Calculated properties

CrHfSi in P-62m, No. 189 by r2SCAN meta-GGA -> bare Drude plasma energy 2.93 eV, lowest principal unscreened plasma frequency 1.53 eV, lowest plasmon energy ħω_pl 18.93 eV, fraction of incident sunlight absorbed by an opaque specimen 46 %, T_lum (film thickness 10 nm) 22 %, energy width ΔE of the hyperbolic window 0.00 eV
Cu2GeSnY2 in P3m1, No. 156 by r2SCAN meta-GGA -> bare Drude plasma energy 1.90 eV, lowest principal unscreened plasma frequency 1.19 eV, lowest plasmon energy ħω_pl 14.16 eV, fraction of incident sunlight absorbed by an opaque specimen 49 %, T_lum (film thickness 10 nm) 17 %, energy width ΔE of the hyperbolic window 0.04 eV
AgAlPd2 in P4/mmm, No. 123 by r2SCAN meta-GGA -> bare Drude plasma energy 6.93 eV, lowest principal unscreened plasma frequency 6.36 eV, −ε′/ε″ (633 nm) 1.0, fraction of incident sunlight absorbed by an opaque specimen 30 %, T_lum (film thickness 10 nm) 39 %, energy width ΔE of the hyperbolic window 0.00 eV
AuRu2Y3 in P4/mmm, No. 123 by r2SCAN meta-GGA -> bare Drude plasma energy 4.73 eV, lowest principal unscreened plasma frequency 3.85 eV, lowest plasmon energy ħω_pl 11.66 eV, −ε′/ε″ (633 nm) 0.10, fraction of incident sunlight absorbed by an opaque specimen 40 %, T_lum (film thickness 10 nm) 32 %